First-principles data

PBE+D3(BJ) run on MoSSe (P-6m2, hexagonal), uniaxial strain ε = -0.5% along [11-20] finished: directionally averaged hole effective mass (harmonic mean) = 0.800 m0, energy difference ΔE with respect to the unstrained lattice = 0.336 meV/atom, tension-positive uniaxial stress = -1.003 GPa